Calculated properties

[r²SCAN] TmLuCl6 [R-3], (01-12) surface: energy of adsorption of CO using the density functional chosen for this attempt = -0.64 eV